Calculated properties

Crystal & Case & Theory & Remark & ε(0/1−) − E$_v$ [eV] & E$_c$ − ε(0/1−) [eV] \\
\hline
a-O$_{66.67}$Hf$_{33.33}$ & Sc replacing Hf (ScHf), mean over sites & HSE & this method failed its lab check; a learned potential made the glass & 1.10 & 4.52 \\